Calculated properties

IrPt7Si8 in Pm, No. 6, (100) in-plane biaxial strain of +1.5% | r2SCAN | mean density of states in a window of roughly ±0.4 eV centred on E_F: 0.232 states/eV per atom | strain energy per atom: 7.268 meV per atom | mean in-plane stress σ_∥ (positive = tensile): 4.950 GPa
B20 CoGe in P213 | PBE | ΔH_f: -0.21 eV atom⁻¹
Pt2Pd3Ge2Si3 in P3m1, No. 156 | PBEsol | mean atomic volume: 16.7 Å³ per atom
AlGaSe3 in R32, No. 155 | PBEsol | ρ_calc: 5.317 g/cm3 | mean nearest-neighbour (NN) spacing: 2.526 Å | lattice parameter a: 6.442 Å | c-axis length: 17.40 Å | ⟨d⟩ from the Se site to its 4 NNs: 2.575 Å
CrAl2B2 in Imm2, No. 44 | PBEsol | mean atomic volume: 11.4 Å³ per atom
TiNbAl6 in C2/m | MACE-MPA-0 (machine-learned potential) | softest optical mode frequency at q = 0 (negative if unstable): 166.4 1/cm
NbC in P-6m2 | r2SCAN | mean density of states in a window of roughly ±0.2 eV centred on E_F: 0.784 states/eV per atom
CuPt-ordered In2PAs in R3m, -1.5% biaxial strain in the (0001) plane | GFN1-xTB (tight binding) (remark: without LO-TO splitting) | ω_max(Γ): 338 1/cm
1T-SnSSe, P3m1 atomic arrangement with 50% mixed pairs | r2SCAN+D3(BJ) | total energy with respect to the P3m1 configuration with 20% unlike-atom pairs: 2.294 meV per atom
ordered HfSn0.5Si0.5O4 in I-4m2, No. 119 | mBJ | calculated E_gap: 5.04 eV
SnGe3O8 in C2/m | LDA | mean atomic volume: 9.8 Å³ per atom
CsKMgSe2 in P-4m2, No. 115 | HSE06@PBE | calculated E_gap: 2.48 eV
GaAlNP in P3m1, No. 156 | PET-OMat-S (machine-learned potential) | ΔH_f: -0.38 eV atom⁻¹
RePtSb in F-43m, on the lattice of MnPtSb | SevenNet-0 (machine-learned potential) | softest optical mode frequency at q = 0 (negative if unstable): 36.33 1/cm
Ta3Ge2Si4 in C2, -1% uniaxial strain along [100] | PBE | longest Ta–neighbour distance in the first coordination sphere: 3.308 Å | ⟨ε_⊥⟩: 0.177 %
Ti4Ta3VC8 in C2/m, No. 12, uniaxially strained by -1.2% along [001] | r2SCAN | mean atomic volume: 10.3 Å³ per atom